Simulation summary

Mg2CdZn3Te6 [P3m1] (+1.6% biaxial strain in the (0001) plane) was studied in PBEsol+D3, where its calculated energy gap equals 1.0 eV.
CaMg2P2 [P-3m1] was studied in PBEsol+D3(BJ), where its calculated energy gap equals 1.2 eV.
Within PBEsol+DMFT, ZrMoSi4C6 [Pmm2] is found to have a calculated energy gap of 0.0 eV.
Within HSE06, HgZn2Te3 [P3m1] (+3.6% shear strain between [1-100] and [11-20]) is found to have a calculated energy gap of 1.0 eV.
MgZn3Se3Te [P3m1] was studied in WC, where its calculated energy gap equals 0.5 eV.
Within HSE06, LaZrCo2Sn2 [P-3m1] (on the lattice of LaZrCo2Ge2) is found to have a calculated energy gap of 0.0 eV.
RbLiZrF6 [P312] was studied in LDA, where its calculated energy gap equals 7.1 eV.
Within LDA (VWN), Cs2KLa3Te6 [C2/m] (on the lattice of Cs2KAc3Te6) is found to have a calculated energy gap of 1.7 eV.
Li2Sr2PSb [P-6m2] (on the lattice of Li2Sr2PAs) was studied in DD-r2SCANH, where its calculated energy gap equals 1.7 eV.
W4Nb3Mo [Cm] (+1.5% biaxial strain in the (001) plane) was studied in rev-vdW-DF2, where its calculated energy gap equals 0.0 eV.
Within LDA, Rh2CuAl3 [Cmmm] is found to have a calculated energy gap of 0.0 eV.
Ga2AlN2Sb [P3m1] was studied in OFR2, where its calculated energy gap equals 0.0 eV.